[RPBE//rev-vdW-DF2] the reaction CH3CC* → CH2CC* + H* on Si-terminated CoSi2(111): reaction barrier measured from the adsorbed reactant = 1.59 eV
[optB88-vdW on rev-vdW-DF2 geometries] bare W(110), ordered monolayer of the sulfonic acid C8H18O3S (R-SO3H → RSO3* + ½ H2, R = octyl) (remark: this kind of calculation missed its lab check): surface density that minimises the energy per adsorbed molecule (3.54, 4.04 and 4.72 compared) = 4.72 molecules/nm²
[transition-state theory on r²SCAN+rVV10] clean (111) facet of Cu, MoCl5 adsorbed on a full inhibitor layer of ethanol (bound by EtOH → C2H5O* + ½ H2; 4.7 per nm²), lateral cell area: 1.48 nm² (remark: not checked against measurements; the inhibitors move aside, over an unknown barrier; with estimated vibrations): activation energy for molecular desorption from the Arrhenius equation at 400 °C = 3.22 eV, log10 of the frequency factor for molecular desorption in s⁻¹ at 400 °C = 17.7, lg(k_des/s⁻¹), molecular desorption, T = 250 °C = -13.3, lg(k_des/s⁻¹), molecular desorption, T = 400 °C = -6.4, lg(k_des/s⁻¹), molecular desorption, T = 550 °C = -2.0
[rev-vdW-DF2] overlayer of CN on Al-terminated RuAl(100), simulation cell of 1.07 nm² in the surface plane: electron work function at a surface coverage of 7.4 nm⁻² = 6.02 eV, Δq_Bader per adsorbate (mean, negative for electron gain) at 7.4 nm⁻² = -1.02 e